Calculated properties

Q: What does r2SCAN+rVV10 give for F4 Mn1 Tl1 (C2/c)?
A: The V/N is 14.7 A^3/atom.

Task: estimate the DFT (r2SCAN) result for Cu2 H9 Sr3 (P-3m1).
Answer: V/N 11.1 A^3/atom